Calculated properties

Task: estimate the r2SCAN+rVV10 result for Rb2HgAsI6 (Fm-3m).
Answer: rigidity modulus 7 GPa and modulus of elasticity 19 GPa